DFT results

MgAg3Au2 (space group R32) | r²SCAN | density 11.82 g/cm3 | formation energy with respect to competing phases 34 meV per atom | cohesive energy 3.07 eV atom⁻¹ | density of states at the Fermi level 0.27 per eV per atom
Al₂O₆Sr₃ (space group I4/mmm) | r²SCAN | density 4.83 g/cm3 | formation energy with respect to competing phases 43 meV per atom | cohesive energy 5.86 eV atom⁻¹
Ga₁₀O₁₉Si₂ (space group Pm) | r²SCAN | density 4.59 g/cm3 | formation energy with respect to competing phases 72 meV per atom | cohesive energy 5.15 eV atom⁻¹
Cu₂Si₂Zr (space group I4/mmm) | r²SCAN | density 6.40 g/cm3 | formation energy with respect to competing phases -15 meV per atom | cohesive energy 5.06 eV atom⁻¹ | density of states at the Fermi level 0.20 per eV per atom
brannerite-type O₆ThTi₂ | r²SCAN+U | density 6.04 g/cm3 | formation energy with respect to competing phases 2 meV per atom; vs measured: density 6.08 g/cm³ (β, brannerite, single crystal, from lattice constants, X-ray)
CdCu₂S₃SeSn (space group Cm) | r²SCAN+rVV10 | density 5.11 g/cm3 | formation energy with respect to competing phases 18 meV per atom | cohesive energy 3.62 eV atom⁻¹
CuTeTl (space group P4/nmm) | r²SCAN+rVV10 | density 8.43 g/cm3 | formation energy with respect to competing phases 65 meV per atom | cohesive energy 3.13 eV atom⁻¹ | density of states at the Fermi level 0.07 per eV per atom
AuTa₂ (space group P4₂/mnm) | r²SCAN | density 17.67 g/cm3 | formation energy with respect to competing phases 75 meV per atom | cohesive energy 6.46 eV atom⁻¹ | density of states at the Fermi level 0.79 per eV per atom